Simulation summary

Ni2Sc [Fd-3m, cubic], uniaxially strained by +1% along [001] by r²SCAN+rVV10 -> average DOS within approximately ±0.2 eV of the Fermi level 0.684 states/eV per atom, strain energy per atom 0.576 meV atom⁻¹, tension-positive uniaxial stress 1.406 GPa
Pb7CdTe8 [R3m, rhombohedral] by AM05 (remark: doubtful: it includes the strain energy of another functional's geometry) -> ΔE_f -0.21 eV/atom
TaNb2Cu2Al7 [Cm] by SevenNet-0 (machine-learned potential) -> bulk modulus K 145 GPa
Pt2RhNi3 [P3m1, trigonal] by r2SCAN -> atomic volume 13.1 Å3/atom
B2 CoFe [Pm-3m] by HSE06 -> average DOS within approximately ±0.2 eV of the Fermi level 0.160 states/eV per atom, spin polarization around the Fermi energy 46.52 %, highest spin moment of any atom 3.288 μ_B [measured: ordered moment 2.9 μB (for Fe, ordered alloy, neutron diffraction and magnetometer)]
SrSn2Se3 [Immm], -2.4% uniaxial strain along [010] by HSE06 -> longest Se–neighbour distance in the first coordination sphere 3.120 Å, mean transverse strain ε_trans 0.260 %
PbK2Br6 [I4/m, tetragonal] by HSEsol (remark: doubtful) -> harmonic mean of the directional hole effective masses 1.732 m_0
FeCu3 [Cmcm] by r2SCAN -> atomic volume 11.8 Å3/atom
Ni13Pd2 [P-1, triclinic] by PET-OMat-S (machine-learned potential) -> bulk modulus K 198 GPa
ordered RuGe0.5Si0.5 [P2_1, monoclinic] by HSE06 (remark: doubtful: it includes the strain energy of another functional's geometry) -> ΔE_f -0.65 eV/atom
ferrous sulphate (FeSO4) [C2/c, monoclinic], in the CuSO4 lattice by WC (remark: doubtful: the gap is so narrow that the bands may be crossed or inverted) -> theoretical bandgap 0.14 eV
Mo5Al2 [R-3m, rhombohedral] by LDA -> average DOS within approximately ±0.2 eV of the Fermi level 0.901 states/eV per atom
Co4IrTa [F-43m, cubic], biaxially strained by +0.75% in the (001) plane by PBEsol -> strain energy per atom 1.599 meV atom⁻¹, direction-averaged in-plane stress σ_ip (positive for tension) 3.069 GPa
Ni7MnAg2Ca2 [Pm, monoclinic] by HSE06 (remark: doubtful) -> ΔE_f -0.15 eV/atom
diantimony trioxide (Sb2O3) [P6_3mc, hexagonal], at a pressure of 4 GPa by HSE06 -> conduction-band effective mass 0.41 m_0
AlAuSe2 [I-42d, tetragonal] by mBEEF -> atomic volume 23.9 Å3/atom